{"compound": "anatase (TiO2)", "system": "hydrogen–yttrium defect pair (H_i–Y_Ti), charge +1, spin 1/2, about Cs symmetry, nucleus: Ti with 6 O at 1.83 to 2.13 Å, 2.13 Å from the atom with the most spin", "method": "r2SCAN on HSE06 geometries", "remark": "a lower, rearranged state exists", "quadrupole coupling eQVzz/h of ⁴⁷Ti [MHz]": 29.0, "net spin on the atom (in its Voronoi cell) [electrons]": -0.020}